First-principles data

Crystal, Symmetry, Case, Theory, Remark, Result
alpha-Ga2O3, R-3c, As on O's site, DFT-HSE06, an unsure finite-size correction; the carriers may be the host's own; a charge may not be stable; the host's gap may be too narrow; not checked against measurements, charge-state transition level (7+/5+) referenced to the VBM 0.45 eV; charge-state transition level (7+/5+) under the CBM 4.19 eV
F⁻-induced Si–N bond scission in Si(NH2)3-NH2 (a cluster representing silicon nitride) in water, -, "with 4 extra explicit water molecules and 1 M etchant, via an associative route", LC-ωPBE-D3(BJ)/SMD//B3LYP-D4, this method missed its lab check; ωB97M-V's Si-N barriers are far below those from measured etch rates, "effective activation Gibbs energy at 25 °C (maximum rise above the lowest preceding minimum, reactants included) 57.7 kJ mol⁻¹; per-bond log10 TST rate (rate in s⁻¹) for 1 M etchant at T = 25 °C 2.7"
4H-silicon carbide, "P63mc, #186", "pair made of a missing C atom and Si-site vanadium, on the hexagonal site of C and the quasi-cubic site of Si, magnetic moment 1 μB at charge +2 and 2 μB at charge +1, metastable configuration at charge +1", DFT-HSE06, such values missed their lab check, "energy released on relaxing charge state +2 from the equilibrium geometry of charge state +1 to its own 0.36 eV; Huang–Rhys factor in charge state +2, starting from the geometry of charge state +1 6.3; effective phonon energy ħΩ in charge state +2, along the +2/+1 configuration coordinate 49 meV; energy released on relaxing charge state +1 from the equilibrium geometry of charge state +2 to its own 0.39 eV; Huang–Rhys factor in charge state +1, starting from the geometry of charge state +2 6.8; effective phonon energy ħΩ in charge state +1, along the +2/+1 configuration coordinate 49 meV"
gaseous Al(EtCp)Me, -, name: (ethylcyclopentadienyl)(methyl)aluminium, binary-encounter-Bethe (BEB) theory on G0W0 levels//ωB97X-D3(BJ), this method missed its lab check, total electron-impact ionization cross section at the peak 24.9 Å²
silicon (100) surface in the 2×1 reconstruction with one hydrogen atom bonded to each dimer atom, -, "C atom (in C5H13O2Si; bonded to 3 H and O; one of 2 alike) of the adsorbed product of the step Si-H* + Si(nPr)(OMe)3 → Si-Si(nPr)(OMe)2* + MeOH, adsorbed at an areal density of 0.85/nm²", HSE06 ΔSCF on r²SCAN+rVV10 geometries, not checked against measurements; the product may have lower forms, "core-level C 1s binding-energy shift (relative to C bonded to 3 H and O in gaseous Si(nPr)(OMe)3, a mean over 3 such atoms) -1.27 eV"
the gas-phase dissociation Sc(tBu)Cl2 → ScCl2 + tBu, -, -, ωB97M-V//ωB97X-D3(BJ), "not checked against measurements; unsure, as CCSD(T) disagrees", ΔE_diss(0 K) 2.57 eV
wurtzite GaN with Sr on 4.17% of the cation sites and Si on 4.17% of the cation sites, -, "stress-free, one quasi-random Ga44Sr2Si2N48 cell, lowest unconstrained path found for polarization reversal in 48 formula units", HSE06 on r²SCAN+rVV10 geometries, not checked against measurements, ferroelectric switching barrier 101.4 meV per formula unit
a-In-Ga-O (cation ratio In:Ga = 1:5), -, "In atom (bonded to 6 O; to 5 O without the defect; 3.71 Å from the defect) at an O vacancy (charge 0; the missing O was bonded to 3 Ga; nearest metals Ga at 1.5 Å, Ga at 1.5 Å, Ga at 3.4 Å, Ga at 3.7 Å and Ga at 3.7 Å)", DFT-r2SCAN, not checked against measurements; a learned potential made the glass; includes a lasting rearrangement of the glass; with the core hole its sign may differ, "ΔEB(In 1s, initial state) with respect to the pristine-film In average 0.11 eV; initial-state chemical shift of the In 1s XPS binding energy from the same atom's defect-free value -0.07 eV"
amorphous In-Ga-Zn oxide (In:Ga:Zn = 3:1:1), -, "Ga atom (bonded to 4 O; 3.91 Å from the defect) at an O vacancy holding two H (charge 0; as two H on metals; the missing O was bonded to 3 In and 1 Zn; nearest metals In at 2.1 Å, In at 2.1 Å, Zn at 2.3 Å, In at 2.5 Å and Zn at 2.9 Å)", LAK on r²SCAN geometries, such values missed their lab check; a learned potential made the glass, ⁷¹Ga quadrupolar coupling constant C_Q -8.2 MHz
six-coordinate site of α-AlF3(01-12), -, "reaction Al* + 3 F* + 3 iPrOH(g) → Al vacancy + Al(OiPr)3(g) + 3 HF(g) at a top Al atom (originally bonded to 6 F), 1.92 nm² supercell", RPBE//r²SCAN+rVV10, r2SCAN+rVV10 missed its lab check on which materials etch, overall reaction energy per removed atom 5.07 eV
amorphous In-Ga-Zn-O (In:Ga:Zn = 2:3:1), -, "O atom (neighbours Ga at 1.84 Å (which has 4 O), Ga at 1.87 Å (4 O), In at 2.17 Å (5 O); 2.86 Å from the defect) at an O vacancy (charge +2; the missing O was bonded to 2 Ga and 1 Zn; nearest metals Zn at 2.2 Å, In at 2.5 Å, Ga at 2.7 Å, Ga at 3.0 Å and Zn at 3.2 Å)", r²SCAN ΔSCF, "not checked against measurements; a learned potential made the glass; without the cell's charged background, about 0.2 eV higher per unit of positive charge", O 1s core-level shift (CLS) from the mean O binding energy in the pristine film 1.34 eV
monoclinic zirconium dioxide, -, "Si(Zr)–Ge(Zr) pair, charge 0, C1 symmetry, local vibrational mode: the highest of 2, mainly a stretch of O-Si", PBEsol at r²SCAN's lattice, "its lab check passed, but had no case like this", harmonic vibrational frequency 902 cm⁻¹
"B1 MgO in which 2 Mg atoms are replaced by Ti and 4 more by Li, in 16 formula units", -, "stress-free C2/m cell, most stable atomic arrangement found", r²SCAN+rVV10, not checked against measurements, O contribution to the valence band maximum 0.96; Ti-projected weight of the conduction band edge 0.83; O-projected weight of the conduction band edge 0.16
Ir, Fm-3m, "randomly placed Br atoms on Ir sites, 2.9 per 100 lattice sites", DFT-PBEsol, -, d_min(Br–Br) 2.87 Å; shortest Br–Ir distance 2.39 Å; d_min(Ir–Ir) 2.60 Å
zinc-blende gallium(III) arsenide, "F-43m, #216", "O(As)–Cu(Ga) pair, charge -1, atom: Cu with 3 As at 2.30 Å, part of the defect", DFT-r2SCAN, -, net Bader charge on Cu in the ground state 0.18 e
zinc-blende ZnS, -, point defect C(Zn), DD-RSH-CAM, a charge may not be stable, charge-state transition level (-/2-) referenced to the VBM 3.87 eV; charge-state transition level (-/2-) under the CBM 0.22 eV
the aqueous cleavage of the Y-O bond of Y(OH)2(H2O)-OY(OH)2(H2O) (a cluster model of Y2O3) by water, -, "3 further explicit waters, in pure water, hydrolysis", PBE0-D3(BJ)/SMD//B3LYP-D4, "this method missed its lab check; the change with temperature is unreliable; the metal has fewer neighbors than in many solids, so may react far more easily than its film; the metal may hold too few waters; ωB97M-V's barriers on metals are below measured ones; forms with a further bridge, which can be much lower, were left out", "log10 k (Eyring, per bond, k in s⁻¹, 80 °C, pure water) 7.4; log10 k (Eyring, per bond, k in s⁻¹, 160 °C, pure water) 8.2"
reactant complex (RC) of the protolysis Ta(NH2)2F3(g) + NH3(g) → Ta(NH2)3F2(g) + HF(g), -, spin-zero state, ωB97M-V//ωB97X-D3(BJ), not checked against measurements, relative enthalpy at 298 K (vs. separated reactants) -83.4 kJ mol⁻¹
titanium monocarbide, "Fm-3m, #225", "point defect N(i), N kicks out one C and occupies its site, N2 partial pressure of 1 bar, neglecting compound formation", DFT-r2SCAN, "not checked against measurements; the lowest interstitial has a host atom off its site, which may take a high barrier to reach; in the undisturbed crystal it would dissolve less, bind to vacancies much more strongly and perhaps move faster", base-10 logarithm of the solid solubility of nitrogen at 100 °C in atoms per matrix atom -18.7; base-10 logarithm of the solid solubility of nitrogen at 400 °C in atoms per matrix atom -11.9; base-10 logarithm of the solid solubility of nitrogen at 800 °C in atoms per matrix atom -8.6
wurtzite gallium(III) nitride, "P63mc, #186", "Mn(Ga)–Mg(Ga) pair, charge-state-specific ground-state geometry", DFT-r2SCAN, not checked against measurements, "V_rel (q = +1, EF = VBM) 1.7 Å^3; defect relaxation volume in charge state +1 at EF = E_CBM 7.4 Å^3; formation energy shift per percent of tensile biaxial (001) strain, q = +1, at EF = EV -75 meV/%; formation energy strain slope, uniaxial tension ∥ [100], q = +1, EF − E_VBM = 0 -25 meV/%"
In-O bond breaking by HF(aq) plus H3O⁺(aq) in In2O3 modeled as an InCl2(H2O)-OIn(OH)2(H2O) cluster, -, "3 additional explicit water molecules, 1 M preassociated etchant, incoming ligand binds to the metal first", ωB97M-V/SMD//B3LYP-D4, "this method missed its lab check; the metal has fewer neighbors than in many solids, so may react far more easily than its film; the metal may hold too few waters; ωB97M-V's barriers on metals are below measured ones; forms with a further bridge, which can be much lower, were left out", "effective activation Gibbs energy at 25 °C (maximum rise above the lowest preceding minimum, reactants included) 46.1 kJ mol⁻¹; log10 of the per-bond transition state theory rate in s⁻¹ at 25 °C with 1 M preformed etchant complex 4.7"
a-Ga-Zn-O (cation ratio Ga:Zn = 1:1), -, "Zn atom (bonded to 4 O; 2.40 Å from the defect) at interstitial H (charge -1; as a hydroxyl; nearest metals Zn at 2.4 Å, Ga at 2.5 Å, Ga at 2.6 Å, Zn at 2.6 Å and Ga at 2.9 Å)", LAK on r²SCAN geometries, "such values missed their lab check; a learned potential made the glass; metals trap two of the electrons; the sign means little, as η is near 1", ⁶⁷Zn quadrupole coupling constant (C_Q) 16.3 MHz
amorphous In-Ga-Zn-O (In:Ga:Zn = 4:2:3), -, "O atom (bonded to 2 Ga and 1 Zn; 3.17 Å from the defect) at an O vacancy holding one H (charge -1; as H on metal; the missing O was bonded to 2 In and 2 Zn; nearest metals In at 1.7 Å, In at 2.1 Å, Zn at 2.3 Å, Zn at 2.3 Å and In at 3.2 Å)", HSE06 on r²SCAN geometries, "such values missed their lab check; a learned potential made the glass; metals trap two of the electrons, and in HSE06 such forms are almost never as stable as charge +1; the sign means little, as η is near 1", ¹⁷O quadrupolar coupling constant C_Q -5.03 MHz
palladium silicide, "P-62m, #189", "point defect Cl(i), most stable site, Cl next to 9 Pd and 2 Si, host Si displaced off the lattice sites, Cl taken from Cl2 gas", RPBE on rescaled r²SCAN geometries, not checked against measurements, E_sol (no ZPE) 2.40 eV; solution energy E_sol with r²SCAN ZPE 2.42 eV
ordered In0.5Al0.5P, "P-4m2, #115", point defect As(i), DFT-HSE06, a lower state may be missing; a further charge may be stable; this method missed its lab check, lowest thermodynamically stable charge state -1 e
Si2CN4, Aea2, Re on C's site, DFT-HSE06, "spin-orbit coupling matters here, and is left out; less sure for a partly filled d or f shell; a charge may not be stable; the carriers may be the host's own; the host's gap may be too narrow", charge-state transition level (3+/2+) referenced to the VBM 0.27 eV; charge-state transition level (3+/2+) under the CBM 5.51 eV; charge-state transition level (-/2-) referenced to the VBM 4.62 eV; charge-state transition level (-/2-) under the CBM 1.16 eV; charge-state transition level (2-/3-) referenced to the VBM 4.67 eV; charge-state transition level (2-/3-) under the CBM 1.11 eV
a-In-Ga-O (cation ratio In:Ga = 2:1), -, "In atom (bonded to 6 O at 2.09 to 2.34 Å), undefected host, quenched structure no. 5", HSE06 on r²SCAN geometries, "such values missed their lab check, which had only other elements; a learned potential made the glass; the sign means little, as η is near 1", C_Q (e²qQ/h) of ¹¹⁵In 181 MHz
bare α-Al2O3(0001) slab, -, "band of the Al-O stretch of O bonded to three Al and Hf (mixed with the antisymmetric Al-O stretch of O bonded to three Al and Hf; Hf-O stretch of O bonded to three Al and Hf; one mode per cell) at the reacting site after the step HfCl4 → HfCl3* + Cl*, 1.4 nm² surface cell", rev-vdW-DF2, "such values missed their lab check in r2SCAN+rVV10; other bonds also changed, which the equation doesn't show; the product may have lower forms", harmonic frequency 740 cm⁻¹
amorphous In-Ga-Zn-O (In:Ga:Zn = 1:4:1), -, "O atom (bonded to 1 In, 1 Ga and 1 Zn; 2.83 Å from the defect) at an O vacancy (charge 0; the missing O was bonded to 1 In and 2 Ga; nearest metals Ga at 1.8 Å, In at 1.8 Å, Ga at 2.6 Å, Ga at 3.3 Å and Ga at 3.3 Å)", LAK on r²SCAN geometries, such values missed their lab check; a learned potential made the glass, ¹⁷O quadrupolar coupling constant C_Q 5.30 MHz
clean Mo(110), -, "surface Mo atom (bonded to 10 Mo, and to F of the adsorbate; 0.1 Å above the adsorbate-free surface's top heavy atom) beside reacted SiMe3F (split into C2H6FSi (on Mo) and CH3 (on Mo)), adsorbed at an areal density of 0.89/nm²", r²SCAN on r²SCAN+rVV10 geometries, other products may be lower, Mo Bader charge (ground state) 0.16 e; q_Bader(Mo) with the core hole (hole charge included) -0.28 e
Mg3CdTe4, P-43m, "P on Te's site, an ordered alloy, with the pure elements as reservoirs", rev-vdW-DF2 with HSE06 band edges, not checked against measurements, defect formation energy with EF halfway between the VBM and CBM 1.17 eV; equilibrium charge state for a mid-gap Fermi level -1 e
7 at.% F-doped silica glass (SiOF) modeled as Si36F8O68, -, "reaction Si-O + HBr → Si-Br + H-O of one molecule with one Si-O bond, one reaction site chosen for its low-lying saddle point, scissile bond 1.62 Å, target Si with a first shell of 1 F and 3 O, leaving O shared by 2 Si at an angle of 122°", r²SCAN+rVV10, the glass is a bond-switching model, computed HOMO–LUMO gap at Γ of the initial molecule-free cell 6.39 eV; computed HOMO–LUMO gap of the reactant-complex cell at Γ 5.32 eV